{"compound": "Mo2WSi6", "space_group": "C222, No. 21", "method": "r²SCAN", "softest optical mode frequency at q = 0 (negative if unstable) [1/cm]": 176.2}
{"compound": "dititanium nitride (Ti2N)", "space_group": "P-31m, No. 162", "method": "PET-OMat-S (machine-learned potential)", "second-order elastic constant C44 [GPa]": 96.75, "isotropic Poisson ratio (VRH)": 0.268, "polycrystalline longitudinal sound velocity [km/s]": 8.136, "transverse elastic wave velocity in the polycrystal [km/s]": 4.579, "Debye temperature derived from elastic moduli [K]": 657.1}